Calculated properties

When Rh migration by the vacancy mechanism in NbC in Fm-3m (on C's site, paired with a vacancy of C) is calculated with RPBE on r²SCAN geometries (remark: the same calculation in r2SCAN missed its lab check; the ideal crystal is unstable in this method), the activation energy of diffusion at a fixed vacancy concentration is 2.51 eV.